Computed values

GaAlInB2N5 (space group Cm) was studied in DFT (r2SCAN), where its mean electron mass equals 0.37 electron masses.